{"formula": "a 4-atom Ag cluster on bare GaN(10-10)", "case": "lowest form found, unreacted with the surface", "xc": "HSE06+D3(BJ)//r²SCAN+rVV10", "remark": "the same calculation in r2SCAN+rVV10 missed its lab check", "average adatom–adatom binding energy per atom of the cluster, isolated-adatom reference (positive = attractive) [eV]": 0.66, "binding energy per atom relative to free atoms (positive = bound) [eV]": 2.18, "energy to split into supported clusters of 2 and 2 atoms [eV]": 0.52}
{"formula": "polar orthorhombic Hf0.5Zr0.5O2 whose cation sites are 6.25% Y and 3.12% Ge, with 1.56% of the O sites vacant to compensate", "case": "unstressed, one Zr15Hf14Y2GeO63 special quasi-random structure, single-domain, long axis labelled 1, positive 3 along the polarization relative to the fluorite parent phase", "xc": "DFT-PBEsol", "remark": "not checked against measurements", "piezoelectric modulus e31 [C/m²]": -1.38, "piezoelectric modulus e32 [C/m²]": -1.39, "piezoelectric modulus e15 [C/m²]": -0.16, "piezoelectric modulus e24 [C/m²]": 0.63}
{"formula": "an isolated pair of neutral Cu and Lu atoms", "case": "lowest electronic state found, head-on collision, by centre-of-mass energy", "xc": "scalar-relativistic Hartree-Fock", "remark": "not checked against measurements", "r_min at 3000 eV [Å]": 0.4693}
{"formula": "isolated neutral O–W atom pair", "case": "lowest state found, head-on (180° c.m. scattering), c.m. energies", "xc": "scalar-relativistic MP2", "remark": "not checked against measurements", "r_min at 300 eV [Å]": 0.674, "r_min at 1000 eV [Å]": 0.4767, "r_min at 3000 eV [Å]": 0.3247}
{"formula": "Si-I", "case": "defect pair of substitutional C and substitutional As (C_Si–As_Si), spin magnetic moments of 1 and 0 μB in charge states 0 and -1, respectively", "xc": "DFT-HSE06", "remark": "the pair isn't bound at some charges; such values missed their lab check", "full width at half maximum of the emission band at 0 K for hole capture at charge -1 [eV]": 0.15}
{"formula": "a-InGaZnO (In:Ga:Zn = 1:3:6)", "case": "O atom (bonded to 1 In, 1 Ga and 2 Zn; 2.89 Å from the defect) at an O vacancy holding two H (charge +2; as one H on metal and a hydroxyl; the missing O was bonded to 1 Ga and 3 Zn; nearest metals Ga at 1.8 Å, Zn at 2.1 Å, Zn at 2.3 Å, Zn at 2.8 Å and Zn at 3.3 Å)", "xc": "DFT-r2SCAN", "remark": "not checked against measurements; a learned potential made the glass; the structure isn't a minimum in HSE06; without the cell's charged background, about 0.2 eV higher per unit of positive charge; with the core hole its sign may differ", "initial-state contribution to the O 1s binding energy shift from the average over O atoms in the defect-free film [eV]": 0.42, "ΔE_B(O 1s, initial state) with respect to the same site in the defect-free cell [eV]": 0.13}
{"formula": "CSi", "sg": "#186", "case": "substitutional N on the C site at the C-core 90° Shockley partial in the basal plane, 4H polytype, Burgers vector 1/3⟨1-100⟩, line along ⟨11-20⟩, glide plane (0001), core structure: glide set, with the double-period reconstruction, one defect per 12.3 Å of line", "xc": "dielectric-dependent r²SCAN hybrid on r²SCAN geometries", "remark": "the same calculation in r2SCAN missed its lab check in Si", "defect–dislocation interaction energy at defect charge q = +1, with attraction counted as positive [eV]": 0.54}
{"formula": "m-HfO2 (space group P21/c) with substitutional La at 3.12% and Sc at 3.12% of cation sites plus charge-compensating vacancies at 1.56% of O sites", "case": "unstressed, disorder represented by a single Hf30LaScO63 quasirandom cell", "xc": "DFT (LDA)", "mean static relative permittivity at constant strain": 17.8, "lowest eigenvalue of the clamped static dielectric tensor": 14.9, "intermediate principal component of the static permittivity tensor (clamped)": 18.6, "largest principal static dielectric constant at fixed strain": 20.0}
{"formula": "Al-for-Hf substitution in a metal-insulator-metal structure (TiN(111) electrodes, orthorhombic Hf0.5Zr0.5O2, 5.6 excess O per nm²)", "case": "site with 7 O ligands inside the orthorhombic Hf0.5Zr0.5O2 layer, 3.1 Å away from the electrode's last atomic plane at interface 1, areal concentration 6.3×10¹³ per cm²", "xc": "DFT-PBEsol", "remark": "one site in one model", "ΔN_Bader of the electrode due to the defect (positive for electrons gained)": -0.35, "Bader partial charge of Al [e]": 2.52}
{"formula": "vacancy-compensated Yb-doped Pca2₁ HfO2, Yb on 12.5% of cation sites and vacancies on 3.12% of O sites", "case": "unstressed, a single quasi-random Hf28Yb4O62 supercell, uniform P reversal in which polar and spacer layers trade places", "xc": "r²SCAN+rVV10", "remark": "4f levels left out", "volume per cation site at the transition state [Å^3]": 33.66, "computed band gap (at the transition state) [eV]": 4.47}
{"formula": "reaction of [Ni(H2O)6]²⁺ with C9H6NO⁻ in water to give [Ni(C9H6NO)(H2O)4]⁺ and 2 H2O", "case": "ligand, in any protonation state: 8-hydroxyquinolinate", "xc": "r²SCAN-D4/SMD//B3LYP-D4 with no outer waters", "remark": "the same calculation in ωB97M-V/SMD missed its lab check; the method's mean absolute error on like measurements is 8.8 log units", "log10 K_assoc at T = 25 °C": 19.1}
{"formula": "Ge(111) with a monolayer of H (one on each outermost Ge atom)", "case": "etch step (*Ge)3GeF + HF(g) + H2O(g) → (*Ge)2GeF2 + *GeH + H2O(g) (HF breaking the Ge-Ge back bond, with H2O as the proton's relay), in-plane cell area of 1.25 nm²", "xc": "RPBE//r²SCAN+rVV10", "remark": "r2SCAN+rVV10 missed its lab check on barriers", "activation energy E_a with respect to the adsorbed reactant state [eV]": 2.59, "ΔE‡ measured from the separated reactants [eV]": 2.15, "transition-state energy relative to the adsorbed products [eV]": 1.44}
{"formula": "NMe3 adsorbed on TiN(111), with a full layer of NH in the places of the next N", "case": "coverage 1.08 per nm², intact", "xc": "rev-vdW-DF2", "remark": "not checked against measurements; an idealized termination", "E_ad (negative values indicate attraction to the surface) [eV]": -0.42}
{"formula": "Mo(110)-(2×1) with 0.5 ML of O in threefold hollow sites", "case": "surface Mo atom (bonded to 2 O and 10 Mo, and to C of the adsorbate; 0.9 Å below the adsorbate-free surface's top heavy atom) beside intact adsorbed hexafluoroacetylacetone (enol), adsorbed at a surface density of 0.89 × 10¹⁴ per cm²", "xc": "r²SCAN+rVV10", "remark": "at best metastable, as a reacted form is lower", "internuclear distance of the molybdenum-oxygen bond [Å]": 2.07, "smallest bond length d(Mo–Mo) [Å]": 2.70, "largest bonded Mo–Mo distance [Å]": 3.27, "distance from surface Mo to the bonded C atom of the adsorbate [Å]": 2.38}
{"formula": "adsorbate-free Ru(0001)", "case": "C atom (bonded to 3 H and Pt, and to Ru of the surface; one of 2 alike) of intact adsorbed Pt(MeCp)Me3, adsorbed at a surface density of 0.99 × 10¹⁴ per cm²", "xc": "PBEsol ΔSCF on r²SCAN+rVV10 geometries", "remark": "its lab check passed, but had no case like this; partly dissociated, with a bond stretched by over 18%; at best metastable, as a reacted form is lower", "carbon 1s electron binding energy below the Fermi level after calibration against a single experimental peak [eV]": 283.82}
{"formula": "a single Ir adatom at a B step (with a triangular microfacet), with Sn in every second site of its edge, of Ir(111)", "xc": "transition-state theory on RPBE with r²SCAN+rVV10's prefactor", "remark": "the same calculation in r2SCAN+rVV10 missed its lab check on barriers; the adatom is metastable, as it's lower once it enters or rearranges the surface; the added element's arrangement is assumed", "Γ_hop per path on the terrace at 25 °C [s⁻¹]": 1.5e+07, "Γ_hop per path on the terrace at 100 °C [s⁻¹]": 1.6e+08, "Γ_hop per path on the terrace at 250 °C [s⁻¹]": 2.5e+09, "Γ_hop per path on the terrace at 400 °C [s⁻¹]": 1.1e+10}
{"formula": "interstitial F in amorphous In-Ga-Zn oxide (In:Ga:Zn = 2:1:3)", "case": "at a site where it rests at charge -1 as a fluoride ion, with F bonded to Zn at 2.13 Å, Zn at 2.21 Å, In at 2.21 Å, Fermi level at the conduction band minimum, against ½F2", "xc": "HSE06 (relaxed in HSE06)", "remark": "a learned potential made the glass; not checked against measurements; one site in one model", "E_f (q = -1) [eV]": -3.18}
{"formula": "RuAl", "sg": "Pm-3m", "case": "in biaxial tension in (110), equal strains in the plane, free along its normal", "xc": "DFT-r2SCAN", "small-strain biaxial modulus [GPa]": 425}
{"formula": "the gas-phase dissociative ionization e⁻ + SnO(OH)2 → Sn(OH)2 + O⁺ + 2 e⁻", "xc": "B2GP-PLYP-D3(BJ)//ωB97X-D3(BJ)", "remark": "not checked against measurements", "thermodynamic threshold (T = 0 K) [eV]": 16.01}
{"formula": "gaseous SiFCl3", "case": "name: trichlorofluorosilane", "xc": "binary-encounter-Bethe (BEB) theory on Hartree-Fock orbitals with an ωB97M-V threshold", "remark": "not checked against measurements", "k_ion (Maxwellian electrons, k_BT = 2 eV) [m³/s]": 9.8e-17, "k_ion (Maxwellian electrons, k_BT = 3 eV) [m³/s]": 1.2e-15, "k_ion (Maxwellian electrons, k_BT = 5 eV) [m³/s]": 1.1e-14, "k_ion (Maxwellian electrons, k_BT = 10 eV) [m³/s]": 6.8e-14}
{"formula": "Ta", "sg": "#229", "case": "Ga replacing Ta at the coherent twin interface with (112) twin plane, after shear displacement parallel to the boundary plane, starting from the ideal structure", "xc": "DFT-r2SCAN", "QTAIM charge of Ga in the site adjacent to the fault plane [e]": -0.74, "d_min(Ga–X) at the site nearest the fault plane, X = any neighboring atom [Å]": 2.827, "Q_Bader(Ga), far from the fault [e]": -0.76, "d_NN(Ga) far from the fault [Å]": 2.87, "defect relaxation volume away from the fault, in the bulk-like region [Å^3]": -2.8}
{"formula": "the gas-phase reaction CrO2(NEtMe)2 → CrO2(NEtMe) + NEtMe", "xc": "r²SCAN-D4//PBE0-D3(BJ)", "remark": "not checked against measurements", "bond-breaking enthalpy at 298 K [kJ/mol]": 246.9}
{"formula": "H–P bond scission of PH* to H* + P* over the Al/Ni termination of NiAl(110)", "xc": "rev-vdW-DF2", "P–H distance in the transition state, breaking bond [Å]": 1.90, "transition-state imaginary-mode wavenumber with immobile slab atoms, sign dropped [cm⁻¹]": 416, "net Bader charge of the adsorbate at the transition state [e]": -0.97, "ZPE correction to the forward barrier [eV]": -0.09}
{"formula": "aqueous species [Ir(NH3)(H2O)5]^4+", "case": "octahedral, spin multiplicity 2", "xc": "B3LYP-D4/C-PCM with no outer waters", "distance from the most positive H to its bonded O atom [Å]": 0.980, "ZPE [kJ/mol]": 450.5, "coordination number of the Ir center": 6}
{"formula": "gas-phase reaction Mg(iPr-amd)2 + H2O → Mg(OH)(iPr-amd) + HiPr-amd", "case": "iPr-amd: N,N'-diisopropylacetamidinato", "xc": "PBE0-D3(BJ)", "remark": "not checked against measurements", "reaction enthalpy at 298 K [kJ/mol]": 61.9, "entropy of reaction, ΔS_rxn (T = 298 K, P = 1 bar) [J/(mol K)]": 66}
{"formula": "α-quartz O2Si", "case": "defect pair of an O interstitial and a Hf-for-Si substitution (O_i–Hf_Si), defect charge -1, C1 point symmetry", "xc": "RPBE at r²SCAN's lattice", "length of the defect's O-Si bond [Å]": 1.798}
{"formula": "gaseous IrI⁻", "case": "quartet, anion of: iridium monoiodide", "xc": "ωB97X-D3(BJ)", "remark": "a ground state's spin is unsure", "q_Hirshfeld(Ir) [e]": -0.52, "q_Hirshfeld(I) [e]": -0.48, "Hirshfeld spin population on the Ir atom": 2.77, "Hirshfeld spin population on the I atom": 0.23}
{"formula": "fluorine at the coincidence-lattice interface between Mo(110) and the N-terminated (000-1) face of wurtzite-structure AlN", "case": "0.84 nm² of interface per solute atom, surface cell ratio 6:5, relative rotation 19.5°, residual AlN strain 1.4% / -0.6%", "xc": "DFT-PBEsol", "remark": "the same calculation in r2SCAN missed its lab check; an idealized interface, with no sites tried inside the AlN; a lower, rearranged form isn't counted; a lower, rearranged form on a fracture surface isn't counted; includes a transfer of charge that parted faces wouldn't have", "Rice-Wang strengthening energy per solute atom (positive = strengthening, negative = embrittling), solute remaining on the AlN surface [eV]": -0.47}
{"formula": "non-crystalline WO3 bearing 4.1 surface OH per nm² to mimic the native oxide of W metal in comparison with non-crystalline SiO2 bearing 4.1 surface OH per nm²", "case": "initial uptake of tricarbonyl(trimethylenemethane)ruthenium with no inhibitor, 10 Pa precursor partial pressure", "xc": "transition-state theory on r²SCAN+rVV10 (no better than guessing on published processes)", "remark": "this method missed its lab check on sticking probabilities; first steps on ideal surfaces, not a film's selectivity; one patch of a glass that a learned potential made; the limits are for a further step that takes 1 s or no time; the reference surface relaxed to a lower form; the slab has a lower form; this approach missed its lab check on selectivity", "log₁₀ of uptake rate on oxidized W over SiO2 (lower limit, 250 °C)": -1.3, "log₁₀ of uptake rate on oxidized W over SiO2 (lower limit, 350 °C)": -3.1, "log10(r_ox-W/r_SiO2) upper bound (250 °C)": 2.0, "log10(r_ox-W/r_SiO2) upper bound (350 °C)": 3.9}
{"formula": "amorphous TiO2 surface with an OH density of 4.1 nm⁻²", "case": "reaction O-[C3H9Si]* + Hf(NMe2)4 → O-Hf(NMe2)3* + [C3H9Si]NMe2 (Hf(NMe2)4 = tetrakis(dimethylamido)hafnium) at a full inhibitor layer of (dimethylamino)trimethylsilane (bound by SiMe3(NMe2) + H* → SiC3H9* + C2H7N; 3.4 per nm²), lateral cell area 1.46 nm², under 10 Pa of gas", "xc": "transition-state theory on optB88-vdW//r²SCAN+rVV10", "remark": "not checked against measurements; from a constrained structure, not a true saddle; one patch of a glass that a learned potential made; with estimated vibrations", "log10 of the net rate per site in s⁻¹ at 150 °C, ignoring competing reactions": -14.0, "log10 of the net rate per site in s⁻¹ at 250 °C, ignoring competing reactions": -12.5, "log10 of the net rate per site in s⁻¹ at 350 °C, ignoring competing reactions": -11.4}
{"formula": "the reaction CO* → C* + O* on Rh(211) precovered with 7.5 O per nm²", "case": "1.07 nm² cell", "xc": "harmonic transition-state theory on optB88-vdW//rev-vdW-DF2", "remark": "the same calculation in rev-vdW-DF2 missed its lab check on clean surfaces' barriers; the layer rearranges into a higher form than its reference, and a lower one may exist; the barrier may be too low, as DFT didn't follow the whole path", "log10 k_f(200 °C) in s⁻¹": -18.7, "log10 k_f(300 °C) in s⁻¹": -13.4, "log10 k_f(400 °C) in s⁻¹": -9.7, "log₁₀(k_−1/s⁻¹), reverse step, per site with θ = 1 for each reacting adsorbate, T = 300 °C": 1.2, "log10 of the reactive uptake coefficient at 300 °C, excluding site blocking by the layer": -15.8}
{"formula": "gaseous ZnEt(nBu)", "case": "name: butyl(ethyl)zinc", "xc": "ωB97X-D3(BJ)", "distance from central Zn to ligand C [Å]": 1.957, "C–Zn–C interatomic angle [deg]": 178}